Simulation summary

Crystal & Symmetry & System & Theory & Remark & Result \\
\hline
acid hydrolysis of the Si–N bond in the silicon nitride cluster model Si(NH$_{2}$)(OH)$_{2}$-N(SiH$_{3}$)$_{2}$ by H$_{3}$O⁺ in aqueous solution & - & 3 further explicit waters, etchant at 1 mol/L, associative path & PBE0-D3(BJ)/SMD//B3LYP-D4 & this method missed its lab check & Gibbs energy of the reactant complex relative to the separated reactants (25 °C) -13.3 kJ/mol; Gibbs energy of the first transition state relative to the separated reactants (Si-O forms, 25 °C) 9.1 kJ/mol; Gibbs energy of the first intermediate relative to the separated reactants (adduct, 25 °C) -0.7 kJ/mol; Gibbs energy of the second intermediate relative to the separated reactants (adduct, 25 °C) 4.8 kJ/mol; Gibbs energy of the third transition state relative to the separated reactants (H transfer, 25 °C) 24.3 kJ/mol; Gibbs energy of the third intermediate relative to the separated reactants (adduct, 25 °C) -7.1 kJ/mol \\
initially bare Mo(100), after adsorbing 2.5 S per nm² & - & removal of one surface atom as Mo(g), 0.79 nm² cell & r2SCAN+rVV10 & not checked against measurements; an upper bound; r2SCAN+rVV10's magnetism here may be an artefact & removal energy (at the easiest site found, with any ligands taken from the surface) 6.58 eV \\
W-site P at the symmetric tilt grain boundary with (103) boundary plane and [010] tilt axis in C11b WSi$_{2}$ & - & one solute atom per 1.00 nm² & PBEsol & not checked against measurements & segregation energy from a substitutional site in bulk WSi2 (negative if bound) (most stable site) -1.45 eV \\
wurtzite AlN with 16.7% Y on the cation sublattice, the Y atoms occupying only every other basal plane & - & stress-free, Al40Y8N48 cell & r2SCAN+rVV10 & - & static permittivity perpendicular to c (at fixed strain) 9.32; static permittivity along c (at fixed strain) 10.31 \\
rutile-type TiO$_{2}$ with 1 Al and 1 Ta substituted on the Ti sublattice per 8-formula-unit cell & - & lowest arrangement found, (101) film clamped to the lattice of RuO2, space group P1, the ideal rutile cell's axes, single domain at 0 K and fixed strain & LDA & the same calculation in r2SCAN+rVV10 missed its lab check; for one orientation of the dopants; undoped rutile TiO2 comes out much too soft & lowest principal static permittivity 69.6; middle principal static permittivity 83.4; highest principal static permittivity 142 \\
gas-phase reaction Ni(PF3)4 → Ni(PF3)3 + PF3 & - & - & PBE0-D3(BJ) & the same calculation in ωB97M-V missed its lab check & reaction enthalpy at 298 K 149.8 kJ/mol; reaction entropy at 298 K and 1 bar 208 J/(mol K) \\
porous OSG (SiCOH) network of composition Si$_{27}$C$_{18}$O$_{45}$H$_{54}$ with three Si atoms for every two methyl groups & - & reaction Si-O + NH3 → Si-NH2 + H-O of one molecule with one Si-O bond, at one 1.64 Å bond picked for a low transition state, with the attacked Si bonded to 3 O and 1 C, and the leaving O to 2 Si at an angle of 128° to the bond & r2SCAN on r2SCAN+rVV10 geometries & not checked against measurements; the glass is a bond-switching model & energy of the molecule beside the bond before it reacts (relative to the free gas and the empty glass) 0.02 eV \\
gaseous Ru(OB(OSiH3)2)Cp(CO)2 & - & - & ωB97X-D3(BJ) & - & dipole moment 5.93 D \\
amorphous InGaZnO4 (cooled at 3 K/ps) & - & Ga atom (bonded to 4 O; 3.83 Å from the defect) at interstitial H (charge -1; as H on metal; nearest metals Ga at 1.7 Å, Zn at 1.8 Å, Ga at 2.5 Å, In at 2.9 Å and In at 3.2 Å) & LAK on r2SCAN geometries & such values missed their lab check; a learned potential made the glass; usually not the lowest form at this charge & quadrupole coupling C_Q of ⁷¹Ga 10.8 MHz \\
C & Fd-3m & interstitial Fe & DD-RSH-CAM & a lower state may be missing; this method missed its lab check on levels & emission width at 300 K (electron capture at charge +1) 0.25 eV \\
reaction Ti(CH3CH(CH3)O)2(NH2)* + H* → Ti(CH3CH(CH3)O)(NH2)* + CH3CH(CH3)OH* on N/Ti-terminated TiN(100) & - & - & RPBE//rev-vdW-DF2 & the saddle is only one stage's, and another may be higher; DFT didn't follow the whole path & activation barrier from the separately adsorbed reactants 1.36 eV \\
α-quartz silicon(IV) oxide & - & vacant O site (VO), charge +1, spin 1/2, about C1 symmetry, nucleus: Si with 3 O at 1.62 Å, with the most spin & r2SCAN on HSE06 geometries & this charge is never the stable one; the isotropic part lacks core polarization & isotropic ²⁹Si hyperfine coupling a -1170 MHz; axial ²⁹Si hyperfine coupling b (A∥ = a + 2b) -56.7 MHz \\
bare TiN(100) vs. a-SiO$_{2}$, σ(OH) = 4.1 nm⁻² & - & initial uptake of tricarbonyl(trimethylenemethane)ruthenium after the inhibitor acetic acid (100 Pa; a layer with a one-molecule gap in each cell wherever it stays), precursor at 10 Pa & transition-state theory on optB88-vdW//r2SCAN+rVV10 (no better than guessing on published processes) & r2SCAN+rVV10 missed its lab check on sticking probabilities; first steps on ideal surfaces, not a film's selectivity; one patch of a glass that a learned potential made; the limits are for a further step that takes 1 s or no time; the reference surface relaxed to a lower form; the slab has a lower form; this approach missed its lab check on selectivity; uptake on TiN(100) is rough & lower limit of log10 of the uptake rate on TiN(100) over that on SiO2 (150 °C) -3.2; upper limit of log10 of the uptake rate on TiN(100) over that on SiO2 (150 °C) 11.7 \\
a-InGaZnO (In:Ga:Zn = 4:1:1) & - & In atom (bonded to 5 O; 2.77 Å from the defect) at an O vacancy (charge +2; the missing O was bonded to 3 In and 1 Zn; nearest metals Zn at 2.1 Å, In at 2.4 Å, In at 2.7 Å, In at 2.8 Å and Ga at 3.2 Å) & HSE06 on r2SCAN geometries & such values missed their lab check, which had only other elements; a learned potential made the glass; includes a lasting rearrangement of the glass & quadrupole coupling C_Q of ¹¹⁵In 258 MHz \\
fluorinated m-HfO$_{2}$($\bar{1}$11) with 18.3 F/nm² & - & ligand transfer F* + AlCl(CH3)2 → Cl* + AlF(CH3)2, which hands Cl to a top Hf atom (originally bonded to 5 F and 3 O; already with 1 Cl in place of as many F), 1.31 nm² cell & r2SCAN+rVV10 & not checked against measurements; the starting surface has a lower form; the surface is metastable, as it has a lower form & adsorption energy before reaction (negative if bound) -1.45 eV; reaction energy (from the separated reactants to the adsorbed products, before desorption) -0.86 eV \\
Cu$_{4}$Ti & Pnma, #62 & r2SCAN structure, axes b < a < c & LAK + Boltzmann transport with a constant relaxation time & the same calculation in r2SCAN missed its lab check on Hall coefficients for a constant mean free path; a component's sign depends on the scattering that is assumed & ordinary weak-field Hall coefficient at 295 K (negative if electron-like) (field along a) -3.95 ×10⁻¹⁰ m³/C; ordinary weak-field Hall coefficient at 295 K (negative if electron-like) (field along b) -2.42 ×10⁻¹⁰ m³/C; ordinary weak-field Hall coefficient at 295 K (negative if electron-like) (field along c) -2.19 ×10⁻¹⁰ m³/C; ordinary weak-field Hall coefficient at 295 K (negative if electron-like) (averaged over directions) -2.86 ×10⁻¹⁰ m³/C \\
hydroxylated (010) face of beta-Ga$_{2}$O$_{3}$, originally bearing 5.8 terminal and 5.8 bridging OH per square nanometer, of which 5.8 per square nanometer are replaced by chlorine & - & reaction OH(surface) + HCl(g) → Cl(surface) + H2O(g), 1.37 nm² cell & r2SCAN+rVV10 & not checked against measurements & mean reaction energy (from zero up to this coverage) -0.37 eV; mean reaction energy (from 2.9 per nm² up to this coverage) -0.16 eV \\
splitting of adsorbed SiH$_{3}$N(C(CH$_{3}$)(NCH$_{3}$))(CH$_{3}$) into surface-bound SiH$_{3}$ and N,N'-dimethylacetamidinate fragments on the (0001) face of ruthenium & - & Me-amd: N,N'-dimethylacetamidinate & rev-vdW-DF2 & this method missed its lab check; it probably has a faster way to split; only an estimate, as no saddle converged; a reactant or product has no intact minimum & energy of the transition state relative to the gas-phase reactant -2.89 eV \\
wz-AlN:Li,V with 4.17% Li and 4.17% V as percentages of all cation sites & - & stress-free, one quasi-random Al44Li2V2N48 cell, single domain & HSE06 & not checked against measurements & elastic constant C11 376 GPa; elastic constant C12 136 GPa; elastic constant C13 109 GPa; elastic constant C33 338 GPa; elastic constant C44 114 GPa \\
antiparallel bilayer of GaSe-type AlS on H-MoTe2 in AbA BaaB stacking & - & sites lettered from the bottom, anions in capitals, strained to a common lattice & HSE06-D3(BJ) on r2SCAN+rVV10 geometries & not checked against measurements & electrostatic potential step (vacuum above minus below) 45.4 mV \\
reactant complex of the gas-phase ligand exchange MoO2(acac)2 + AlH3 → MoH(O)2(acac) + AlH2(acac) & - & singlet; acac: acetylacetonate & PBE0-D3(BJ)//ωB97X-D3(BJ) (ωB97X-V for some structures) & not checked against measurements & enthalpy at 298 K relative to the separated reactants -119.9 kJ/mol \\
clean Cu(111) surface & - & reaction HfCp(NMe2)3 → C11H22HfN3* + H* (by C-H scission; HfCp(NMe2)3 = (cyclopentadienyl)tris(dimethylamido)hafnium) at a full inhibitor layer of aniline (bound by aniline → C6H6N* + ½ H2; 5.4 per nm²), less one molecule per cell,, 1.48 nm² cell & rev-vdW-DF2//r2SCAN+rVV10 & not checked against measurements; a product has no bond to the surface, and might desorb & reaction energy (from the separated reactants to the adsorbed products) 0.31 eV \\
a-InGaZnO (In:Ga:Zn = 4:2:3) & - & Zn atom (bonded to 4 O at 1.91 to 2.08 Å), defect-free, quenched sample 4 & r2SCAN with semicore states & such values missed their lab check; a learned potential made the glass & quadrupole coupling C_Q of ⁶⁷Zn -21.5 MHz \\
WF$_{5}$⁺ + SH + 2e⁻ channel in electron ionization of gas-phase WF$_{5}$(SH) & - & - & PBE0-D3(BJ)//ωB97X-D3(BJ) & not checked against measurements & thermochemical threshold energy at 0 K 11.37 eV \\